DFT results

| Crystal | Space group | Case | Functional | Remark | Result |
|---|---|---|---|---|---|
| Ti$_2$Ag | I4/mmm, no. 139 | Ti-site Pt, 1 in 18 | DFT (r2SCAN) | - | electronic DOS in a window of about ±0.4 eV centered on the Fermi energy 0.803 states/eV per atom |
| Sr2Sb2Te | I4/mmm | (100) surface, 6.4 Å film | DFT (PBEsol) | - | surface energy σ 0.86 J/m2 |
| MnCo$_3$Ru$_2$ | Amm2, no. 38 | - | MS-PBEl | - | electronic DOS in a window of about ±0.4 eV centered on the Fermi energy 1.176 states/eV per atom |
| ScHf$_5$N$_5$ | P$\bar{1}$, no. 2 | neutral interstitial N, 33-atom cell, from the pure elements | r2SCAN+SOC | doubtful: it includes the strain energy of another functional's geometry | formation enthalpy -3.73 eV |
| MgZn2Te3 | I-4m2 | (100) surface, 4.4 Å film | hybrid DFT (HSE06) | - | conduction band minimum below the vacuum level 2.88 eV |
| Ba$_2$AuSe(100) slab | Pmmn, no. 59 | 9.1 Å film | DFT-LDA | - | work function φ 2.19 eV |
| Sc$_5$CN$_4$(110) slab | I4/m, no. 87 | 10.1 Å film | hybrid DFT (HSE06) | doubtful | work function φ 3.99 eV |
| LiAlSe2(110) surface | I-42d, no. 122 | 4.1-Å-thick slab | HSE06+BSE | - | binding energy E$_{bind}$ of the lowest momentum-direct exciton 1.613 eV; optical gap (lowest bright exciton) 2.749 eV |
| CoSbS3 | C2/m | sheet, 2 layers | DFT-LDA | - | conduction band minimum below the vacuum level 5.16 eV |
| VWRh$_6$ | P$\bar{6}$m2, no. 187 | neutral interstitial C, 24-atom cell, from the pure elements | rev-vdW-DF2 | doubtful: it includes the strain energy of another functional's geometry | formation enthalpy 2.05 eV |
| SrPd4In6 | I-42m | (100) surface, 10.5 Å film | mBEEF | - | electronic DOS in a window of about ±0.2 eV centered on the Fermi energy 0.556 states/eV per atom |
| MgZnTe2 | I-42d | (110) surface, 20.0 Å film | hybrid DFT (HSE06) | - | IP 6.02 eV |